A15 V3Al(100) slab, half a plane of V termination above V2Al by r²SCAN -> outer atoms move out from slab middle (V) -0.04 Å
trigonal Ga3 O2 Sc9(0001) slab in #164, Sc3Ga termination above O by r²SCAN -> outer atoms move out from slab middle (Sc) 0.05 Å, outer atoms move out from slab middle (Ga) -0.11 Å
rhombohedral Ca1 Hf4 S8(0001) slab in #166, half a plane of Ca termination above 4 S by r²SCAN -> outer atoms move out from slab middle (Ca) -0.35 Å
hexagonal Al1 Y1 Zn1(10-10) slab in #194, half a plane of Y termination above ZnAl by r²SCAN -> outer atoms move out from slab middle (Y) -0.35 Å
SrIn2O4 in Pnma, (101) surface, ending in O (out of InO) over O, In (out of InO) and Sr by r²SCAN -> outer atoms move out from slab middle (O) -0.19 Å
monoclinic Cr2 Cu1 Ni1 O8(112) slab in #12, O termination above 2 O by r2SCAN+U -> outer atoms move out from slab middle (O) 0.15 Å
orthorhombic Cu2 S4 Ti1(011) slab in #74, half a plane of CuTi2 termination above 3 S by r²SCAN -> outer atoms move out from slab middle (Cu) -1.27 Å, outer atoms move out from slab middle (Ti) -2.05 Å
rhombohedral Ba1 Co3 Ni1 O8(0001) slab in #166, half a plane of Ba termination above 4 O by r²SCAN -> outer atoms move out from slab middle (Ba) -0.38 Å
CaYCuTe3 in P21/m, (100) surface, ending in CuTe over Ca by r2SCAN+rVV10 -> outer atoms move out from slab middle (Te) 0.15 Å, outer atoms move out from slab middle (Cu) -0.44 Å
cubic Ag2 Al1 Sc1(110) slab in #225, Ag2 Al1 Sc1 termination above Ag2 Al1 Sc1 by r²SCAN -> outer atoms move out from slab middle (Sc) 0.08 Å, outer atoms move out from slab middle (Al) -0.15 Å, outer atoms move out from slab middle (Ag) -0.01 Å
monoclinic Bi2 Sb1 Te3 Y6(11-2) slab in #12, Bi2 Sb1 Te3 Y6 termination above Bi2 Sb1 Te3 Y6 by r2SCAN+rVV10 -> outer atoms move out from slab middle (Te) 0.15 Å, outer atoms move out from slab middle (Bi) 0.29 Å, outer atoms move out from slab middle (Sb) 0.18 Å
orthorhombic Ba1 O4 Sr2 Zn1(001) slab in #63, half a plane of BaZnO termination above O by r²SCAN -> outer atoms move out from slab middle (Zn) -0.14 Å, outer atoms move out from slab middle (O) 0.05 Å, outer atoms move out from slab middle (Ba) -0.48 Å
trigonal ordered CuIn0.5Ga0.5O2(10-10) slab in #164, CuO2 termination above InGa by r²SCAN -> outer atoms move out from slab middle (Cu) -0.14 Å
monoclinic P1 Ru1 Se1(001) slab in #14, P termination above Se by r²SCAN -> outer atoms move out from slab middle (P) -0.41 Å
monoclinic O6 S1 Y2(310) slab in #15, O termination above 4 O by r²SCAN -> outer atoms move out from slab middle (O) -0.05 Å
cubic ordered In0.875Al0.125As(100) slab in #216, half a plane of In termination above 4 As by r2SCAN+rVV10 -> outer atoms move out from slab middle (In) -1.21 Å
monoclinic Mg6 S1 Se5(111) slab in #12, Mg2Se2 termination above Mg2SeS by r²SCAN -> outer atoms move out from slab middle (Mg) -0.27 Å, outer atoms move out from slab middle (Se) 0.15 Å
monoclinic Ba4 Br2 Si3(010) slab in #14, Ba termination above Ba and Ba by r2SCAN+rVV10 -> outer atoms move out from slab middle (Ba) -0.12 Å
monoclinic C7H9BrCuN(100) slab in #15, 2 H termination above 2 H and 2 C by r2SCAN+rVV10 -> outer atoms move out from slab middle (H) 0.03 Å
GdSi in Pnma, (210) surface, ending in Si over Gd by r²SCAN -> outer atoms move out from slab middle (Si) -0.02 Å
monoclinic Fe1 O8 S2(001) slab in #12, O termination above S by r2SCAN+rVV10 (remark: The electron affinity lies outside the usual range, so it may be wrong) -> outer atoms move out from slab middle (O) -0.04 Å
C14 ErMg2(10-10) slab, half a plane of Mg termination above 2 Mg and Er2Mg by r²SCAN -> outer atoms move out from slab middle (Mg) -0.25 Å
orthorhombic N6 W1 Zr3(130) slab in #36, N termination above Zr and N by r²SCAN -> outer atoms move out from slab middle (N) -0.29 Å
Y7ScO12 in C2/c, (21-1) surface, ending in 3 O over 2 O by r²SCAN -> outer atoms move out from slab middle (O) -0.06 Å